Computed values

According to DFT (PBEsol), the (10$\bar{1}$1) Ta$_7$WSi$_{16}$ surface (space group No. 152) has a surface energy per unit area of 2.22 J m⁻².
At the DFT (r2SCAN) level, langasite-type calcium gallogermanate shows a net magnetization of 0.00 μB/atom.
At the r2SCANh level, K$_8$PdTa$_7$O$_{23}$F (space group No. 99) shows a net magnetization of 0.00 μB/atom.
According to r2SCAN+U, the (1 1 0) Cu$_2$Ti$_3$O$_7$ surface (space group No. 2) (on: cation) has an energy change upon CO adsorption on a metal or metalloid ion of -1.03 eV, an energy change upon H$_2$O adsorption on a metal or metalloid ion of -0.96 eV and a CO adsorption energy minus H$_2$O adsorption energy on a metal/metalloid cation of -0.08 eV.
According to DFT (r2SCAN), Bi3MnGe2O11 (space group Pnnn) has a net magnetization of 0.00 μB/atom.
According to TASK, CuBe$_3$AlO$_5$ (space group No. 160) has a calculated smallest vertical gap minus fundamental gap at the TASK level of 0.00 eV.
At the DFT (r2SCAN) level, CsTlSn2O3 (space group P213) shows a hydrogenic acceptor binding energy of 107.1 meV, an effective Bohr radius of a hydrogenic acceptor of 6.9 Å and a static permittivity ε$_s$ in the screened Coulomb potential of a point charge of 10.4.
According to DFT (r2SCAN), Ca$_{15}$Eu(O$_2$)$_{16}$ (space group No. 139) (remark: the magnetic order is undecided) has a net magnetization of 0.15 μB/atom.
At the DFT (r2SCAN) level, Mg15Ti16RuO48 (space group P1) shows a crystallographic density D$_x$ of 4.07 g cm⁻³, an E$_{hull}$ (compound itself excluded from the hull) of 39 meV per atom and a cohesive energy (E$_{coh}$) of 6.19 eV/atom.
According to r2SCAN+rVV10, the (0001) Th$_2$C surface (space group No. 166) has a workfunction of 3.62 eV.
According to DFT (r2SCAN), BAs$_3$N (space group No. 149) has a net magnetization of 0.00 μB/atom.
According to an optimally tuned hybrid (PBE-based), Sr$_8$Hf$_3$Ge$_5$O$_{24}$ (space group No. 88) has a tuned short-range exact-exchange admixture of 30.0 % and a Wannier spread Ω of the orbital used for tuning of 1.10 Å².
According to r2SCAN+rVV10, MgSi$_{20}$As$_{24}$ (space group No. 12) has an enthalpy of formation of -0.10 eV/atom.
According to DFT (r2SCAN), the (01-13) surface of RbZr2S3 (space group P-3m1) has a workfunction of 2.62 eV.
At the r2SCAN+rVV10 level, the (100) surface of Ag2ZnSiSe4 (space group I222) shows an ionization potential of 5.50 eV.
At the hybrid DFT (HSE06) level, NaScHf$_2$S$_6$ (space group No. 12) shows a calculated direct band gap of 2.88 eV and a calculated electronic band gap E$_g$ with SOC included of 2.27 eV.
According to DFT (r2SCAN), Be$_2$GaPN$_4$ (space group No. 62) has an incompressibility of 223 GPa.
At the r2SCAN+U level, ZnV$_7$O$_{17}$ (space group No. 3) shows an enthalpy of formation of -2.31 eV/atom.
According to hybrid DFT (HSE06), CuGaSnSeS$_3$ (space group No. 7) has a calculated direct band gap of 2.05 eV, a calculated electronic band gap E$_g$ with SOC included of 2.02 eV, a crystallographic density D$_x$ of 4.31 g cm⁻³ and an E$_{hull}$ (compound itself excluded from the hull) of 40 meV per atom.
According to DFT (r2SCAN), beryllium tungstate (BeWO$_4$) (space group No. 216) has an enthalpy of formation of -2.49 eV/atom.
At the DFT (r2SCAN) level, Mg$_{15}$ZrTi$_{16}$O$_{48}$ (space group No. 146) shows a crystallographic density D$_x$ of 4.02 g cm⁻³, a cohesive energy (E$_{coh}$) of 6.25 eV/atom and a DOS at E$_F$ of 0.206 per eV per atom.
According to RPA, on RPBE's structures, the (1 0 0) RhIn$_2$ surface (space group No. 123) (sites: 2) has a RPA adsorption energy of CO of -0.94 eV.
At the a learned potential, on a structure that the potential relaxed and DFT didn't level, BaCu$_2$O$_4$ (space group No. 128) shows a volume of the MLFF-optimized structure without DFT optimization of 15.54 Å^3/atom, a formation energy from a machine-learning potential on its own relaxed structure without DFT relaxation of -1.368 eV/atom and a machine-learned force field energy above the hull of competing phases (MLFF-optimised geometry, not optimised by DFT) of 61 meV per atom.
At the DFT (r2SCAN) level, H at an interstitial site in CoNiSi$_4$ (space group No. 166) shows a M$_{tot}$(host cell + one H atom) − M$_{tot}$(host cell) of 0.00 Bohr magnetons.
At the DFT (r2SCAN) level, the (2 1 1) surface of dysprosium pyrogermanate (Dy$_2$Ge$_2$O$_7$) (space group No. 227) shows a surface energy per unit area of 1.56 J m⁻².
At the r2SCAN+rVV10 level, Sr$_2$CdF$_6$ (space group No. 139) shows a calculated energy gap of 5.09 eV.
At the DFT (r2SCAN) level, KBa$_2$Ta$_2$VO$_9$ (space group No. 164) shows an atomic volume of 13.1 Å^3/atom.
According to DFT (r2SCAN), silver(I) chromate (Ag$_2$CrO$_4$) (space group No. 70) has a crystallographic density D$_x$ of 5.71 g cm⁻³, an E$_{hull}$ (compound itself excluded from the hull) of 8 meV per atom and a cohesive energy (E$_{coh}$) of 4.11 eV/atom. In experiments on Ag2CrO4 (Pnma), the density is 5.625 g/cm³ (298 K).
According to r2SCAN+rVV10, CaSnSe$_2$ (space group No. 166) has an atomic volume of 26.8 Å^3/atom.
According to DFT (PBEsol), LaThB$_4$C$_2$ (space group No. 166) has a crystallographic density D$_x$ of 7.38 g cm⁻³, an E$_{hull}$ (compound itself excluded from the hull) of 0 meV per atom and a DOS at E$_F$ of 0.23 per eV per atom.
According to DFT (r2SCAN), GaSiAs (space group No. 31) has a net magnetization of 0.00 μB/atom.
At the DFT (r2SCAN) level, the (310) surface of Cu2O3 (space group Fdd2) shows a surface energy per unit area of 0.97 J m⁻².